{"formula": "(101̄1)-oriented Li₂ZrF₆ surface", "sg": "P3̄1m, #162", "case": "12.6 Å film", "xc": "r²SCAN+SOC", "theoretical lowest direct bandgap [eV]": 7.149}
{"formula": "CaZnAsH", "sg": "R-3m", "xc": "LDA", "theoretical lowest direct bandgap [eV]": 1.420}